* (101) face of α-cristobalite (SiO₂) bearing 4.9 single silanol groups per square nanometer, reaction O-[C3H9Si]* + MoCl5 → O-MoCl4* + [C3H9Si]Cl at a full inhibitor layer of (dimethylamino)trimethylsilane (bound by SiMe3(NMe2) + H* → SiC3H9* + C2H7N; 2.5 per nm²), less one molecule per cell,, lateral cell area 1.63 nm², under 10 Pa of gas: transition-state theory on rev-vdW-DF2//r2SCAN+rVV10 (remark: not checked against measurements; an unconfirmed saddle; with estimated vibrations) log10 of the first-order rate constant for reaction of the adsorbed species, in s⁻¹, at 400 °C -8.8
* bare Cu(111) slab, reaction RuO4 → RuO3* + O* at a full inhibitor layer of octylphosphonic acid (bound by OctPO3H2 → PC8H18O3* + ½ H2; 5.4 per nm²), lateral cell area 1.48 nm², under 10 Pa of gas: transition-state theory on optB88-vdW//r2SCAN+rVV10 (remark: not checked against measurements; a higher saddle may lie on the way; the inhibitors move aside, over an unknown barrier; with estimated vibrations) log10 of the first-order rate constant for reaction of the adsorbed species, in s⁻¹, at 250 °C -10.0
* clean (100)-oriented TiN surface, reaction Ru(cymene)(chd) → Ru(chd)* + cymene* (Ru(cymene)(chd) = (1,3-cyclohexadiene)(p-cymene)ruthenium) at a full inhibitor layer of acetic acid (bound by AcOH → C2H3O2* + ½ H2; 5.6 per nm²), less one molecule per cell,, lateral cell area 1.78 nm², under 10 Pa of gas: transition-state theory on rev-vdW-DF2//r2SCAN+rVV10 (remark: not checked against measurements; from a constrained structure, not a true saddle; with estimated vibrations) log10 of the first-order rate constant for reaction of the adsorbed species, in s⁻¹, at 250 °C -37.9
* amorphous HfO₂ with 6.7 OH per 100 Å² of surface, reaction O-[C3H9Si]* + Y(MeCp)3 → O-Y(MeCp)2* + [C3H9Si]MeCp (Y(MeCp)3 = tris(methylcyclopentadienyl)yttrium) at a full inhibitor layer of (dimethylamino)trimethylsilane (bound by SiMe3(NMe2) + H* → SiC3H9* + C2H7N; 2.5 per nm²), lateral cell area 1.19 nm², under 10 Pa of gas: transition-state theory on optB88-vdW//r2SCAN+rVV10 (remark: not checked against measurements; from a constrained structure, not a true saddle; one patch of a glass that a learned potential made; with estimated vibrations) log10 of the first-order rate constant for reaction of the adsorbed species, in s⁻¹, at 250 °C -24.2